Ti-Mo-Pt compound Ti$_4$MoPt [P4/mmm, no. 123] | vdW-DF-C09 | density of states within about 0.4 eV of the Fermi level 1.244 states/eV per atom
calcium tantalum oxide Ca$_2$TaO$_3$ [C2/m, no. 12] | HSE (remark: doubtful: a missing or small moment may come from starting with too little spin, or none) | density of states within about 0.4 eV of the Fermi level 0.167 states/eV per atom
Rh-Pt compound RhPt$_5$ [P2/m, no. 10] | r2SCAN-L | density of states within about 0.4 eV of the Fermi level 1.626 states/eV per atom
Ce$_4$Mn$_4$SiGe$_3$ [I4mm, no. 107], at 20 GPa | optB88-vdW | density of states within about 0.4 eV of the Fermi level 1.722 states/eV per atom
BaSr2Ca2Mg [I-4m2] | HSE | density of states within about 0.4 eV of the Fermi level 0.955 states/eV per atom | highest zone-centre vibration of the computed cell 170.7 cm⁻¹
Ti$_4$Ta$_4$SiGe$_3$ [Amm2, no. 38], -2.4% biaxial strain in the (100) plane | GGA-PBEsol | density of states within about 0.4 eV of the Fermi level 0.582 states/eV per atom | energy relative to the unstrained cell 24.44 meV/atom | mean in-plane stress, positive in tension -10.27 GPa
Ti-Mo-W-Al compound Ti$_4$MoWAl$_6$ [C2/m, no. 12] | r²SCAN | density of states within about 0.4 eV of the Fermi level 0.582 states/eV per atom
Ba$_2$ZnCd$_3$Al$_2$Si$_2$ [C2, no. 5] | HISS+SOC | density of states within about 0.4 eV of the Fermi level 0.241 states/eV per atom
lead tin mercury telluride Pb$_3$Sn$_2$HgTe$_6$ [C2/m, no. 12] | vdW-DF-cx | density of states within about 0.4 eV of the Fermi level 0.277 states/eV per atom
Rh-Zn-Al compound RhZnAl$_4$ [I4$_1$/amd, no. 141] | DFT-LDA | density of states within about 0.4 eV of the Fermi level 0.369 states/eV per atom
MgZr2 [C2/m] | DFT-LDA | density of states within about 0.4 eV of the Fermi level 0.934 states/eV per atom
V-Fe-Co-Al compound V$_4$Fe$_3$Co$_3$Al$_2$ [I4/mmm, no. 139] | DFT-LDA | density of states within about 0.4 eV of the Fermi level 1.161 states/eV per atom | spin polarisation near the Fermi level 15.96 % | largest spin moment on one atom 1.155 μB
Zr3Au6Fe2Co [C2/m] | r²SCAN | density of states within about 0.4 eV of the Fermi level 0.597 states/eV per atom | shear modulus (Hill average) 44.38 GPa | Young's modulus (Hill average) 122.8 GPa | Poisson's ratio (Hill average) 0.383 | longitudinal speed of sound in a polycrystal 4.128 km/s | transverse speed of sound in a polycrystal 1.797 km/s
FeSi4 [Fmmm] | LDA+SOC | density of states within about 0.4 eV of the Fermi level 0.363 states/eV per atom
Sc$_6$SbAs$_2$Se$_3$ [C2/m, no. 12] | BEEF-vdW | density of states within about 0.4 eV of the Fermi level 0.493 states/eV per atom
Ir-Zn-Zr-Al compound Ir$_6$Zn$_3$ZrAl$_2$ [Immm, no. 71], -0.75% biaxial strain in the (100) plane | r²SCAN | density of states within about 0.4 eV of the Fermi level 0.216 states/eV per atom | energy relative to the unstrained cell 2.134 meV/atom | mean in-plane stress, positive in tension -3.330 GPa
Ti-Ag-Au compound Ti$_6$AgAu [Pm$\bar{3}$, no. 200] | HSE | density of states within about 0.4 eV of the Fermi level 0.691 states/eV per atom | highest zone-centre vibration of the computed cell 315.1 cm⁻¹ | energy of mixing from Ti3Au and Ti3Ag in the Pm-3n structure 1.515 meV/atom
Sr-Mg-Ag compound Sr$_3$MgAg$_2$ [P4/mmm, no. 123] | r2SCAN+SOC | density of states within about 0.4 eV of the Fermi level 0.761 states/eV per atom
palladium tin germanide Pd$_8$SnGe [C2/m, no. 12] | rev-vdW-DF2 | density of states within about 0.4 eV of the Fermi level 0.503 states/eV per atom
Ti$_3$C$_2$Ge MAX phase | HSE | density of states within about 0.4 eV of the Fermi level 0.256 states/eV per atom
La-Co-Rh-Ni compound La$_2$Co$_2$RhNi [C2/m, no. 12] | r²SCAN (remark: doubtful: it relaxed to a cell whose proportions differ from the given one's by over 8%) | density of states within about 0.4 eV of the Fermi level 0.703 states/eV per atom | spin polarisation near the Fermi level -29.99 % | highest zone-centre vibration of the computed cell 236.9 cm⁻¹ | largest spin moment on one atom 1.595 μB | energy of mixing from La2Rh3Ni and La2Co3Ni in the R-3m structure 7.587 meV/atom
gold oxide Au$_4$O$_3$ [I4$_1$/amd, no. 141] | WC | density of states within about 0.4 eV of the Fermi level 0.356 states/eV per atom
Nb-Fe-Re compound Nb$_{10}$FeRe [I4/mmm, no. 139] | TM | density of states within about 0.4 eV of the Fermi level 0.986 states/eV per atom | spin polarisation near the Fermi level 2.02 % | largest spin moment on one atom 1.524 μB
In$_3$GaNAs$_3$ [Cm, no. 8] | HSE | density of states within about 0.4 eV of the Fermi level 0.069 states/eV per atom
Mo3Al2GaSb3 [Fmm2] | HSE | density of states within about 0.4 eV of the Fermi level 0.070 states/eV per atom | energy of mixing from MoAlSb and MoGaSb in the I4mm structure 1.366 meV/atom
Rh-Ag-Ga compound Rh$_3$AgGa$_2$ [P4/mmm, no. 123] | BEEF-vdW | density of states within about 0.4 eV of the Fermi level 0.524 states/eV per atom
Pd2Pt3Ag4 [Fmm2] | HISS | density of states within about 0.4 eV of the Fermi level 0.350 states/eV per atom | energy of mixing from Pd5Ag4 and Pt5Ag4 in the I4/mmm structure 17.18 meV/atom
InTe-II | WC | density of states within about 0.4 eV of the Fermi level 0.427 states/eV per atom
indium gallium yttrium antimonide InGaY$_4$Sb$_6$ [Cm, no. 8] | HISS | density of states within about 0.4 eV of the Fermi level 0.119 states/eV per atom
Mn-Fe-Al compound MnFeAl$_3$ [Cmcm, no. 63] | AM05 | density of states within about 0.4 eV of the Fermi level 0.838 states/eV per atom | spin polarisation near the Fermi level -60.55 % | largest spin moment on one atom 1.309 μB
Hf$_2$TeSe$_3$ [Cm, no. 8] | GGA-PBEsol | density of states within about 0.4 eV of the Fermi level 0.161 states/eV per atom
hafnium niobium nitride HfNbN$_2$ [P$\bar{6}$m2, no. 187], 1 + 1 superlattice | GGA-PBEsol | density of states within about 0.4 eV of the Fermi level 0.346 states/eV per atom | shear modulus (Hill average) 175.6 GPa | Young's modulus (Hill average) 442.1 GPa | highest zone-centre vibration of the computed cell 650.5 cm⁻¹ | Drude plasma energy (mean over directions) 4.394 eV | Drude plasma energy (in the basal plane) 3.681 eV